First-principles data

An O atom (neighbours Zn at 1.95 Å (which has 4 O), Zn at 1.97 Å (4 O), In at 2.21 Å (4 O), In at 2.49 Å (5 O); 3.15 Å from the defect) at an O vacancy (charge +1; the missing O was bonded to 1 In and 2 Zn; nearest metals Zn at 1.7 Å, In at 1.9 Å, Zn at 2.3 Å, In at 3.3 Å and Zn at 3.3 Å) in amorphous InGaZnO4 generated with a cooling rate of 270 K/ps was studied in LAK on r2SCAN geometries (remark: not checked against measurements; a learned potential made the glass; it may ionize in a larger cell; this form is never the stable one in HSE06), where its A_iso(¹⁷O) equals -82.0 MHz, its smallest-magnitude principal value of the ¹⁷O hyperfine tensor equals -67.0 MHz, its intermediate-magnitude principal component of the oxygen-17 hyperfine interaction equals -68.0 MHz and its largest-magnitude principal component of the oxygen-17 hyperfine interaction equals -112 MHz.